crystal, space group, case, method, remark, specific surface energy [J/m²], experimental value
Si2C(010) slab, C2221, 11.0 Å slab, BLYP, doubtful: it includes the strain energy of another functional's geometry, 0.80, -
Cu(001) slab, -, 8.9 Å slab, GGA-PBEsol, -, 1.77, "Cu (Fm-3m): mean surface energy 1.67 J/m² (solid-vapour, used for boundary data at 1065 C)"
H4NBr, P-43m, "(110) surface, 5.6 Å film", PBE+D3(BJ), doubtful: it includes the strain energy of another functional's geometry, 0.25, -
Ni2MnIn, Fm-3m, "(110) surface, 8.6 Å film", GGA-PBE, -, 1.30, -
RbTlO, P4/nmm, "(100) surface, 5.1 Å film", GGA-PBE, doubtful: it includes the strain energy of another functional's geometry, 0.12, -
Fe2As(001) slab, P4/nmm, 17.3 Å slab, revPBE, doubtful: it includes the strain energy of another functional's geometry, 0.63, -
Fe3Sn(110) slab, Fm-3m, 8.4 Å slab, CHGNet 0.3.0 (machine-learned potential), -, 0.65, -
C54 TiGe2(001) slab, Fddd, 11.0 Å slab, DFT-LDA, doubtful: it includes the strain energy of another functional's geometry, 1.92, -
cassiterite (SnO2), -, "(110) face, 10.2 Å slab", rigid-ion Morse (force field), -, 1.94, -
rammelsbergite (NiAs2), Pnnm, "(010) face, 14.4 Å slab", DFT-LDA, doubtful: it includes the strain energy of another functional's geometry, 1.29, -
La2BiO2(101) slab, I4/mmm, 3.9 Å slab, GGA-PBE, -, 0.78, -
MnP-type NiSi(100) slab, Pnma, 7.7 Å slab, GGA-PBEsol, -, 2.43, -
TiMo(010) slab, Cmmm, 21.0 Å slab, EAM (force field), -, 1.76, -
NbW2(100) slab, I4/mmm, 8.0 Å slab, PET-OMAD-S (machine-learned potential), -, 3.67, -
half-Heusler MnPtSb(110) slab, -, 11.0 Å slab, DFT-LDA, -, 1.44, -
InGaSb2, P3m1, "(11-20) surface, 9.1 Å film", PET-OMat-S+D3(BJ) (machine-learned potential), -, 0.52, -